Crystal  Space group  Case  Method  Remark  Surface formation energy [J m⁻²]  measured
MoPt2-type VNi2  -  (001) facet, 11.3 Å slab  r²SCAN  doubtful: it includes the strain energy of another functional's geometry  2.99  -
In2NSb  R3m  (11-20) facet, 7.8 Å slab  PET-OMAD-S (machine-learned potential)  -  0.20  -
NiCuSi  F-43m  (110) surface, 3.8 Å film  PET-OMat-S (machine-learned potential)  -  1.33  -
CrB-type CaSi  -  (001) facet, 9.7 Å slab  PBE  -  0.78  -
GaAl  C2/m  (100) surface, 4.7 Å film  LDA  doubtful: it includes the strain energy of another functional's geometry  0.79  -
Ag  R-3m  (10-11) facet, 12.3 Å slab  PBEsol  -  1.04  Ag (Fm-3m): mean surface energy 1.14 J/m² (crystal-vapor)
brookite TiO2  Pbca  (010) surface, 9.2 Å film  PBE+U  doubtful: it includes the strain energy of another functional's geometry  1.23  TiO2 (brookite, Pbca): mean surface energy 1 J/m² (calorimetry)
HfSnO4  Cmmm  (010) facet, 3.4 Å slab  PBEsol  -  2.09  -
InGaMgO4  R3m  (11-20) facet, 5.0 Å slab  PBE  doubtful: it includes the strain energy of another functional's geometry  1.14  -
ordered Ge0.5Si0.5O2  I41md  (110) facet, 6.5 Å slab  LDA  doubtful: it includes the strain energy of another functional's geometry  1.44  -
ferroelectric orthorhombic ZrO2  -  (100) facet, 5.2 Å slab  PBE  doubtful: it includes the strain energy of another functional's geometry  0.99  ZrO2 (amorphous): mean surface energy 0.7 J/m² (surface enthalpy, derived from calorimetric data)
tetragonal IrV  -  (110) facet, 5.8 Å slab  PBE  doubtful: it includes the strain energy of another functional's geometry  2.96  -